Calculated properties

crystal, symmetry, case, method, remark, result
(V_O + N) near the interface of polar-oriented Al0.25Ga0.75N with overlying SiO2, -, "1.0 Å into the amorphous SiO2 from interface 1, the metal face, (0001), of Al0.25Ga0.75N against SiO2", hybrid DFT (HSE06), one site in one model, "integrated spin density in charge state +3 0.00 Bohr magnetons; N–O bond length, the shortest bond of the N atom, in charge state +3 1.207 Å; IAO atomic charge of N for the defect in charge state +3 -0.10 e"
β-Ga2O3, C2/m, "Li on Ga's site next to Si on Ga's site, charge 0, spin 1/2, on the Ga site with 4 O at a mean 1.84 Å and the Ga site with 4 O at a mean 1.84 Å, about C1 symmetry, nucleus: Si with 4 O at 1.60 to 1.67 Å, part of the defect, 4.64 Å from the atom with the most spin", r2SCAN on HSE06 geometries, the isotropic part lacks core polarization, ²⁹Si isotropic hf coupling (A_xx + A_yy + A_zz)/3 0.12 MHz; anisotropic part b of the silicon-29 hyperfine interaction (where A∥ = a + 2b) -0.12 MHz